Computed values

PBEsol gives Cu1 Ge1 O5 Sn1 (space group #15) a largest on-site spin moment of 0.592 Bohr magnetons.